DFT results

According to SOGGA, Co2NbGe2 (space group I4/mmm, No. 139) has a density of states within about 0.4 eV of the Fermi level of 0.746 states/eV per atom.
At the r2SCAN+D3(BJ)-ATM+SOC level, the (110) surface plane of LiNbOsSn (space group F-43m, No. 216) (slab thickness = 8.9 Å) shows a work function of 3.97 eV.
According to AM05, Ge substituting for In (site 2 of 3) in Ag3CuIn4Te8 (space group P-4, No. 81) (sublattice concentration 1/8) (remark: doubtful: it includes the strain energy of another functional's geometry) has a substitution energy of 1.16 eV.
According to r2SCAN+D3(BJ)-ATM, the (100) surface plane of LaAg2Al2 (space group P4/nmm, No. 129) (slab thickness = 8.8 Å) has a surface energy of 1.31 J/m2.